{"compound": "rhombohedral CrFe3O6", "space_group": "R3, No. 146", "system": "transition: Curie", "method": "r2SCAN+U fit to orders, Monte Carlo", "Curie temperature from energy mapping [K]": 619}
{"compound": "monoclinic Fe3CoO6", "space_group": "Cm, No. 8", "system": "transition: Curie", "method": "r2SCAN+U fit to orders, Monte Carlo", "Curie temperature from energy mapping [K]": 607}
{"compound": "MnF3", "space_group": "P21/c", "system": "transition: Curie", "method": "r2SCAN+U fit to orders, Monte Carlo", "Curie temperature from energy mapping [K]": 180}
{"compound": "CrVTeBr3", "space_group": "Pm", "method": "r2SCAN+U+rVV10 fit to orders, Monte Carlo", "Curie temperature from energy mapping [K]": 107}
{"compound": "monoclinic Fe2LiF6", "space_group": "P2, No. 3", "system": "transition: Curie", "method": "r2SCAN+U fit to orders, Monte Carlo", "Curie temperature from energy mapping [K]": 84}
{"compound": "orthorhombic MnCoMgF6", "space_group": "Cmmm, No. 65", "system": "transition: Curie", "method": "r2SCAN+U fit to orders, Monte Carlo", "Curie temperature from energy mapping [K]": 37}
{"compound": "Hg3CrO2F6", "space_group": "R-3m", "method": "r2SCAN+U+rVV10 fit to orders, Monte Carlo", "Curie temperature from energy mapping [K]": 22}
{"compound": "tetragonal EuSO4", "space_group": "I4_1/a, No. 88", "system": "transition: Curie", "method": "r2SCAN fit to orders, Monte Carlo", "Curie temperature from energy mapping [K]": 11}
{"compound": "triclinic NbFeF6", "space_group": "P-1, No. 2", "method": "r2SCAN+U fit to orders, Monte Carlo", "Curie temperature from energy mapping [K]": 52}
{"compound": "cubic CrMnRbF6", "space_group": "F-43m, No. 216", "system": "transition: Curie", "method": "r2SCAN fit to orders, Monte Carlo", "Curie temperature from energy mapping [K]": 79}
{"compound": "orthorhombic VO2", "space_group": "Pca2_1, No. 29", "method": "r2SCAN+U fit to orders, Monte Carlo", "Curie temperature from energy mapping [K]": 247}
{"compound": "rhombohedral WCrI6", "space_group": "R3, No. 146", "method": "r2SCAN+rVV10 fit to orders, Monte Carlo", "Curie temperature from energy mapping [K]": 141}
{"compound": "rhombohedral MnNiAc2O6", "space_group": "R-3, No. 148", "system": "transition: Curie", "method": "r2SCAN+U fit to orders, Monte Carlo", "Curie temperature from energy mapping [K]": 331}
{"compound": "rhombohedral CrCl3", "space_group": "R-3", "system": "transition: Curie", "method": "r2SCAN+rVV10 fit to orders, Monte Carlo", "Curie temperature from energy mapping [K]": 26, "measured": "CrCl3 (phase not stated): Curie temperature = 13 K (monolayer)"}
{"compound": "LiFe4CrO8", "space_group": "C2/m", "system": "transition: Curie", "method": "r2SCAN+U fit to orders, Monte Carlo", "Curie temperature from energy mapping [K]": 670, "measured": "Li0.5Fe2Cr0.5O4 (alloy, spinel): Curie temperature = 500 °C"}
{"compound": "monoclinic Cr5KTe6Se2", "space_group": "C2/m, No. 12", "method": "r2SCAN fit to orders, Monte Carlo", "Curie temperature from energy mapping [K]": 250}
{"compound": "rhombohedral NiF3", "space_group": "R-3, No. 148", "system": "transition: Curie", "method": "r2SCAN+U fit to orders, Monte Carlo", "Curie temperature from energy mapping [K]": 83}
{"compound": "monoclinic Cr5Mn2O12", "space_group": "Cc, No. 9", "system": "transition: Curie", "method": "r2SCAN+U fit to orders, Monte Carlo", "Curie temperature from energy mapping [K]": 237}
{"compound": "orthorhombic ThCrTe3", "space_group": "Pnma, No. 62", "method": "r2SCAN fit to orders, Monte Carlo", "Curie temperature from energy mapping [K]": 152}
{"compound": "rhombohedral WCrF6", "space_group": "R-3, No. 148", "method": "r2SCAN+rVV10 fit to orders, Monte Carlo", "Curie temperature from energy mapping [K]": 112}
{"compound": "orthorhombic Fe3O4", "space_group": "Imma, No. 74", "system": "transition: Curie", "method": "r2SCAN+U fit to orders, Monte Carlo", "Curie temperature from energy mapping [K]": 682, "measured": "Fe3O4 (Fd-3m): Curie temperature = 575 °C (powder, acicular particles)"}
{"compound": "NaMnFeO4", "space_group": "Pc", "system": "transition: Curie", "method": "r2SCAN+U fit to orders, Monte Carlo", "Curie temperature from energy mapping [K]": 46}
{"compound": "inverse spinel Fe2CoO4", "space_group": "Imma, No. 74", "system": "transition: Curie", "method": "r2SCAN+U fit to orders, Monte Carlo", "Curie temperature from energy mapping [K]": 713, "measured": "Fe2CoO4 (spinel, Fd-3m): Curie temperature = 510 °C (ceramic, sintered 1450 C 120 min, 85% dense)"}
{"compound": "CsMnF4", "space_group": "P4/mbm", "method": "r2SCAN+U fit to orders, Monte Carlo", "Curie temperature from energy mapping [K]": 83, "measured": "CsMnF4 (phase not stated): Curie temperature = 21 K (magnetic measurements)"}